Calculated properties

According to r2SCAN, K2Mg5Pb3 (I4/mmm) has a λ_dip (reflectance) of 480 nm and a dip reflectivity R_dip of 54 %.